First-principles data

When Cu_6 on O-terminated TiN(111), O filling every site of the next N layer (adsorbed without reacting with the surface) is calculated with r²SCAN+rVV10 (remark: this method missed its lab check; an idealized termination; the flat form isn't level), the energy of the heaped or upright form less the flat-lying form is -0.94 eV.